First-principles data

* LaAlTe2 (space group Pm): HSE computed smallest direct gap 0.919 eV